PBEsol predicts that ZrMoWO8 [Cm] has an electron effective mass m* of 0.85 m0. HSE06 predicts that ZnFr$_4$P$_2$ [R$\bar{3}$m] has an electron effective mass m* of 0.23 m0. optB86b-vdW gives Nb$_2$O$_5$ [Pnma] an electron effective mass m* of 1.04 m0. As measured, Nb2O5 (phase not stated) has an electron mass of 3 m_e (density-of-states). r2SCAN predicts that Na3NbO8 [I-42m] has an electron effective mass m* of 2.47 m0. HSE06 predicts that C$_4$H$_7$BrClNS$_2$ [Cc] (remark: doubtful) has an electron effective mass m* of 6.45 m0. r2SCAN+D3(BJ) gives COS [R3m] (-1% biaxial strain in the (10-10) plane) an electron effective mass m* of 1.59 m0. HSE06+D3 predicts that H$_3$Se$_2$ [P1] (at 1 GPa) has an electron effective mass m* of 0.45 m0. PBEsol predicts that Ta$_2$SrO$_6$ [P$\bar{3}$1m] (-1.2% biaxial strain in the (10-10) plane) (remark: doubtful) has an electron effective mass m* of 1.37 m0. r2SCAN predicts that RuAsTe [P2$_1$] (remark: doubtful) has an electron effective mass m* of 1.86 m0. HSE06 gives Mg$_2$SiS$_4$ [P$\bar{3}$m1] (+2% uniaxial strain along [11-20], other dimensions held) an electron effective mass m* of 0.32 m0. mBJ gives Sc$_2$MgSiN$_4$ [I$\bar{4}$2m] (on the lattice of MgGa2SiN4) an electron effective mass m* of 0.91 m0. mBEEF predicts that AlNaGeSe$_4$ [I$\bar{4}$] (remark: doubtful: it relaxed to a cell whose proportions differ from the given one's by over 8%) has an electron effective mass m* of 0.86 m0. HSE06 predicts that NiCs$_2$Cl$_5$ [P4/mmm] (remark: doubtful) has an electron effective mass m* of 4.06 m0. PBEsol predicts that LaYAl2O6 [Imm2] (at 9 GPa) has an electron effective mass m* of 0.73 m0. PBEsol gives GeC [R3m] (on the lattice of SiC) an electron effective mass m* of 0.45 m0. PBEsol predicts that NaSbTe$_2$ [Amm2] (P1 order with 50% unlike pairs) (remark: doubtful: the gap is so narrow that the bands may be inverted) has an electron effective mass m* of 0.09 m0.